Compound  System  Theory  Remark  (+1/0) charge transition level above the a-In2O3 VBM [eV]  Trap level (+1/0) below E_C of a-In2O3 [eV]  (+1/0) charge transition level above the a-HfO2 VBM [eV]  Trap level (+1/0) below E_C of a-HfO2 [eV]
O_i near the a-HfO2/a-In2O3 interface  2.5 Å deep in the a-HfO2 layer measured from interface 1, with bonds to 2 Hf and 1 O when charged +2, and to 3 Hf when charged -2  HSE06 hybrid DFT  one site in one model; a metastable level; this method missed its lab check  0.63  1.41  0.91  4.64